First-principles data

Compound; Symmetry; Functional; Volume [Å³ per atom]
CaZn4Al2; I4/mmm; DFT-PBEsol; 16.9
Ti2RuPtBi2; I-42d; DFT-PBEsol; 20.3